First-principles data

According to DD-RSH-CAM, BaSr2CaS4 (Cmmm) has a theoretical bandgap energy of 3.9 eV.
According to HSE06, a neutral Co-on-Si antisite in CaCo2SiP (I4mm) (25-atom cell) has an average DOS within approximately ±0.4 eV of the Fermi level of 0.255 states/eV per atom.
At the optB86b-vdW level, Bi substituting for Hf in HfTaSe2Te2 (P2/m) (1 in 4) shows an average DOS within approximately ±0.4 eV of the Fermi level of 0.423 states/eV per atom.
According to r2SCAN, Y7Au2Te2 (Imm2) has a lattice parameter a of 4.060 Å, a unit-cell parameter b of 15.63 Å and a c of 9.783 Å.
At the HSE12s level, a (100)-oriented KAu3Sn3 surface (Pmmn) (thickness t = 11.6 Å) (remark: doubtful: it includes the strain energy of another functional's geometry) shows a surface energy per unit area of 0.5 J/m².
According to r2SCAN, the (11-20) surface of YScAl2N4 (R3m) (7.8 Å film) has an electron affinity (EA) of 2.2 eV.
At the PBEsol+DMFT level, Mg4IrNiIn2 (P-6m2) shows a max. long-lived d moment (PM state) of 0.035 Bohr magnetons and a maximum instantaneous local moment of a d shell of 0.903 Bohr magnetons.
At the r2SCAN-L level, Ca3ZnAl3Sn2 (P31m) shows an average DOS within approximately ±0.4 eV of the Fermi level of 0.322 states/eV per atom.
At the PBEsol+U level, a neutral interstitial Li atom in KBaVF6 (P3m1) (27-atom simulation cell) shows a total spin moment ms of the cell of 7 Bohr magnetons and a largest single-site spin moment (m_max) of 2.327 Bohr magnetons.
At the r2SCAN+rVV10 level, substitutional Pd on the Rh site in AgRhF4 (Cmmm) (Pd doping level: 25%) shows a largest single-site spin moment (m_max) of 1.025 Bohr magnetons.
According to DD-RSH-CAM, substitutional Bi on the S site in chalcopyrite CuGaS2 (I-42d) (site fraction 1/16) has a theoretical E_gap (HOMO-LUMO) of 0.875 eV, a total spin moment ms of the cell of 1 Bohr magnetons and a largest single-site spin moment (m_max) of 0.250 Bohr magnetons.
At the r2SCAN level, Mg substituting for Sc (site 2 of 3) in Sc5PtAu4 (P4/mmm) (1 in 20) shows an average nearest-neighbor distance at the 8-coordinate dopant site of 2.966 Å and a lattice volume change on a per-atom basis of -0.383 %.
According to PBEsol, substitutional Re on the Cu site in Au3Cu (Pm-3m) (site fraction 1/8) has an average DOS within approximately ±0.4 eV of the Fermi level of 0.456 states/eV per atom.
At the WC level, a neutral Al vacancy (next to 1 Ag, 6 Al and 4 Ni) in Ni2AgCuAl6 (P3m1) (40-atom simulation cell) shows an average DOS within approximately ±0.4 eV of the Fermi level of 0.223 states/eV per atom.
At the PBEsol level, a (100)-oriented ZrS2 surface (P21/m) (thickness t = 19.2 Å) shows a surface energy per unit area of 0.3 J/m².
At the r2SCAN0 level, substitutional Ga on the Al site in Zn2AlNO2 (Cmc21) (site fraction 1/6) shows a theoretical largest energy gap near the Fermi level of 4.202 eV and a theoretical E_gap (HOMO-LUMO) of 4.202 eV.